Calculations on monoclinic SnSi₅Ge₈ (No. 8) with PBEsol yield an energy of mixing from Sn3Ge4 and Si3Ge4 in the C2/m structure of 15.91 meV/atom.